Simulation summary

DFT (PBEsol) run on rhombohedral Ga4InPAs4 [#160], pressure: 6 GPa finished: electron effective mass = 0.08 m_e
r2SCAN meta-GGA run on hexagonal GaNaPH [#186] finished: electron effective mass = 0.32 m_e
MS1 run on monoclinic GaSc5N6 [#12], ε_biax = +1% in the (001) plane (remark: doubtful) finished: electron effective mass = 0.33 m_e
r2SCAN meta-GGA run on orthorhombic GaInPAs [#25], ε_biax = +1.6% in the (001) plane finished: electron effective mass = 0.05 m_e